DFT results

Crystal; Case; Theory; Remark; Result
a-InGaZnO (In:Ga:Zn = 1:2:1); "O atom (bonded to 1 In, 1 Ga and 1 Zn; 2.67 Å from the defect) at an O vacancy holding one H (charge -1; as H on metal; the missing O was bonded to 1 In and 2 Ga; nearest metals Ga at 1.9 Å, In at 2.5 Å, Ga at 2.7 Å, In at 3.0 Å and In at 3.6 Å)"; HSE06 on r2SCAN geometries; "such values missed their lab check; a learned potential made the glass; metals trap two of the electrons, and in HSE06 such forms are almost never as stable as charge +1; includes a lasting rearrangement of the glass"; ¹⁷O quadrupole coupling constant (C_Q) 5.89 MHz
a-InGaZnO4 (cooling rate 270 K/ps); O atom (bonded to 1 In and 2 Ga at 1.86 to 2.22 Å), pristine, quenched model 4; DFT (r2SCAN); "such values missed their lab check; a learned potential made the glass"; "¹⁷O quadrupole coupling constant (C_Q) 5.22 MHz; quadrupolar asymmetry 0.78"
amorphous In-Ga-O with In:Ga = 3:1; "O atom (bonded to 1 In and 2 Ga; 3.28 Å from the defect) at interstitial H (charge -1; as a hydroxyl; nearest metals In at 2.6 Å, In at 2.6 Å, In at 2.7 Å, Ga at 2.8 Å and Ga at 2.9 Å)"; HSE06 on r2SCAN geometries; "such values missed their lab check; a learned potential made the glass; it may ionize in a larger cell; metals trap two of the electrons, and in HSE06 such forms are almost never as stable as charge +1"; ¹⁷O quadrupole coupling constant (C_Q) 5.99 MHz
a-InGaZnO (In:Ga:Zn = 1:3:2); "O atom (bonded to 2 Ga and 1 Zn; to 1 In and 2 Ga without the defect; 3.53 Å from the defect) at interstitial H (charge -1; as a hydroxyl; nearest metals Ga at 2.4 Å, Zn at 2.6 Å, In at 3.0 Å, Ga at 3.1 Å and Zn at 3.3 Å)"; LAK on r2SCAN geometries; "such values missed their lab check; a learned potential made the glass; metals trap two of the electrons, and in HSE06 such forms are almost never as stable as charge +1; includes a lasting rearrangement of the glass"; ¹⁷O quadrupole coupling constant (C_Q) 5.22 MHz